Calculated properties

Within one-shot HSE06 on r2SCAN+rVV10 orbitals and geometries, a vacuum-separated HfO2 (-111) slab containing 6 cation layers and constructed from the monoclinic structure (space group P21/c) (bare, doped with 1 Ti for Hf per 44 Å² cell, dopants in the second cation layer) (remark: the same calculation in r2SCAN+rVV10 missed its lab check) is found to have a Ti segregation energy relative to the film centre (negative if favourable) of 0.035 eV per Ti. a vacuum-separated Hf0.5Zr0.5O2 (-111) slab containing 6 cation layers and constructed from the monoclinic structure (space group P21/c) (Hf and Zr in alternate planes, bare, doped with 1 Ti for Hf per 44 Å² cell, dopants in the outermost cation layer) was studied in one-shot HSE06 on r2SCAN+rVV10 orbitals and geometries (remark: the same calculation in r2SCAN+rVV10 missed its lab check), where its Ti segregation energy relative to the film centre (negative if favourable) equals -0.290 eV per Ti. a free-standing (100) film of 6 cation layers cut from polar orthorhombic (Pca21) ZrO2 (polar axis c, 1×2 cell, bare, doped with 1 Ti for Zr per 51 Å² cell, dopants in the outermost cation layer) was studied in one-shot HSE06 on r2SCAN+rVV10 orbitals and geometries (remark: the same calculation in r2SCAN+rVV10 missed its lab check; includes the doped film's leaving its phase with the dopants in the middle), where its Ti segregation energy relative to the film centre (negative if favourable) equals -0.093 eV per Ti.